First-principles data

1. Ag3AsS3Te [R3m]: r2SCAN meta-GGA average volume per atom 34.1 A^3/atom
2. C2Ta [P6/mmm]: vdW-DF-C09 average volume per atom 9.1 A^3/atom
3. Al8Gd2Ge4HgPt [C2/m]: DFT (PBEsol) average volume per atom 19.8 A^3/atom
4. FePd2Se2 [Ibam], uniaxial [010] strain of -0.8%: PET-OMat-S (machine-learned potential) average volume per atom 16.1 A^3/atom
5. Cd2Mg3Se5 [I-4m2]: DFT (PBEsol) average volume per atom 27.0 A^3/atom
6. AsMgPSi [C2], C2 ordered phase: SCAN average volume per atom 21.9 A^3/atom
7. MgZnZr [P4/nmm]: DFT (PBEsol) average volume per atom 19.1 A^3/atom
8. CrSb2Ti6 [Amm2], at a pressure of 6 GPa: PET-OMAD-S (machine-learned potential) average volume per atom 16.3 A^3/atom
9. FeNiPt2 [P4/mmm]: r2SCAN meta-GGA average volume per atom 13.5 A^3/atom
10. Nb3O5 [P1]: PET-MAD-S 1.6+D3(BJ) (machine-learned potential) average volume per atom 11.8 A^3/atom
11. LaPS [Pnma], uniaxial [100] strain of +1.5%: PET-MAD-S 1.6 (machine-learned potential) average volume per atom 23.8 A^3/atom
12. C3Si2 [Imma]: SCAN+rVV10 average volume per atom 9.6 A^3/atom